Calculated properties

DFT-LDA gives orthorhombic Hf₃Si₃P₈ in Imm2 an electronic DOS in a window of about ±0.4 eV centered on the Fermi energy of 0.359 states/eV per atom.